Calculated properties

compound  symmetry  functional  cohesive energy [eV per atom]
LaNiO2  P4/mmm  r²SCAN  6.01
EuBiW2O9  Pnma  r2SCAN+rVV10  6.06